Computed values

formula	space group	case	functional	remark	result
NbS8VW2	Pmm2, no. 25	biaxially strained by -0.8% in the (010) plane	PBE+D3(BJ)	-	net magnetic moment 0.09 μB/atom
BaPd2As2	C2/m	-	AM05	-	density of states within about 0.2 eV of the Fermi level 0.476 states/eV per atom
Al3GaO6	R3, no. 146	-	PBEsol	without LO-TO splitting	highest zone-center phonon frequency 718 cm-1
Cd3S2Te	P3m1, no. 156	(0001) in-plane biaxial strain of -3%, no out-of-plane cell relaxation	LDA	-	energy relative to the unstrained cell 22.25 meV/atom; mean in-plane stress, positive in tension -4.470 GPa
InGa2AlP4	Pm	-	GW (G0W0 from PBEsol)	-	calculated band gap 1.88 eV
GaIn3Se4	-	free-standing 2D crystal	PBEsol	doubtful	electron affinity 4.38 eV
cubic perovskite potassium niobate	-	under +2.25% shear between [001] and [110]	SCAN	-	energy relative to the unstrained cell 2.348 meV/atom; shear stress 2.354 GPa
CoH3Sn	Cmcm, no. 63	[001] axis strained uniaxially by +1.5%	PBE+D3(BJ)	-	longest distance from Co to its first shell of neighbours 1.619 Å; mean transverse strain -0.263 %